- a-Al₂O₃ with an OH site density of 7.2 sites/nm², reaction [C4H9O3P]H* + MoF6 → [C4H9O3P]MoF5* + HF at a full inhibitor layer of butylphosphonic acid (bound by BuPO3H2 + OH* → PC4H10O3* + H2O; 5.4 per nm²), 1.11 nm² periodic slab model: r2SCAN+rVV10 (remark: one patch of a glass that a learned potential made; the reference layer relaxed to a lower form; the slab has a lower form) Bader charge of the reacting O atom at the transition state -1.34 e, Bader charge of the reacting H atom at the transition state 0.70 e, Bader charge of the reacting Mo atom at the transition state 3.14 e, Bader charge of the reacting F atom at the transition state -0.69 e
- α-cristobalite SiO₂(101) at a hydroxyl coverage of 4.9 nm⁻² (one OH per silanol Si), reaction O-H* + Si2H6 → O-SiH2(SiH3)* + H2 (first ligand exchange), computational cell spanning 1.63 nm^2: r2SCAN+rVV10 (remark: charges from the smooth valence density) Bader charge on the reacting O atom in the transition state -1.55 e, Bader charge on the reacting Si atom in the transition state 2.07 e
- a-HfO₂ with an OH site density of 6.7 sites/nm², reaction O-[C4H12NSi]* + HfCpCl3 → O-Hf(C5H5)Cl2* + [C4H12NSi]Cl (HfCpCl3 = trichloro(cyclopentadienyl)hafnium) at a full inhibitor layer of bis(dimethylamino)dimethylsilane (bound by SiMe2(NMe2)2 + H* → SiC4H12N* + C2H7N; 1.7 per nm²), 1.19 nm² periodic slab model: r2SCAN+rVV10 (remark: an unconfirmed saddle; one patch of a glass that a learned potential made) Bader charge of the reacting O atom at the transition state -1.37 e, Bader charge of the reacting Si atom at the transition state 2.95 e, Bader charge of the reacting Hf atom at the transition state 2.41 e, Bader charge of the reacting Cl atom at the transition state -0.73 e